[DFT-r2SCAN] Mo3Al4Si2 in C2, (111) surface: surface energy = 2.04 J/m2
[r²SCAN+rVV10] kesterite-type Cu2Se4SnZn: shear modulus = 26 GPa, Young's modulus = 70 GPa
[r²SCAN, of the electrons alone, at long wavelengths] CaOSeZn in P6_3mc: birefringence = 0.197, refractive index = 2.213
[DFT-r2SCAN] AlN3Zr4 in P6_3/mmc: density = 6.34 g/cm³, energy above competing phases = 22 meV/atom, cohesive energy = 6.67 eV/atom, states at Fermi level = 0.24 per eV per atom
[HSEsol] MgB2O4 in C2/c: net magnetic moment = 0.00 μB/atom
[DFT-PBEsol] Hf3O in R-3c: net magnetic moment = 0.00 μB/atom
[r²SCAN+rVV10] Ba2InSe5Sm in Cmc2_1: static dielectric constant = 13.4
[DFT-r2SCAN] Rh5W in Cmmm: net magnetic moment = 0.00 μB/atom
[r²SCAN+rVV10] rock-salt SbY in Fm-3m: formation energy = -1.41 eV/atom; vs observed: formation enthalpy = -50 kcal/mol (NaCl type)
[DFT-r2SCAN] K4O5Ru in C2, (11-1) surface (remark: may be polar): surface energy = 0.39 J/m2
[G0W0@r²SCAN] NaSn2P2 in R-3m: lifetime of electrons at 2 eV by G0W0 = 9.3 fs, inelastic mean free path of electrons at 2 eV by G0W0 = 4.4 nm, inelastic mean free path of electrons at 5 eV by G0W0 = 1.6 nm, lifetime of holes at 2 eV by G0W0 = 3.7 fs, inelastic mean free path of holes at 2 eV by G0W0 = 1.8 nm
[r²SCAN+rVV10] MgSnSb2 in I41/amd: net magnetic moment = 0.00 μB/atom